DFT results

At the B2GP-PLYP-D3(BJ)//ωB97X-D3(BJ) level, the gas-phase electron-impact dissociative ionization e + WCl4(NH2) → WCl3(NH2)⁺ + Cl + 2e (remark: not checked against measurements) shows a thermochemical threshold at 0 K of 10.69 eV.
According to r2SCAN-D4//ωB97X-D3(BJ), the gas-phase dissociative electron attachment e⁻ + ZrF(OH) → Zr(OH) + F⁻ (remark: not checked against measurements; a ground state's spin is unsure) has a thermochemical threshold at 0 K of 3.58 eV.